HfAsP in P4/nmm by GGA-PBEsol -> softest optical mode frequency at q = 0 (negative if unstable) 63.01 cm-1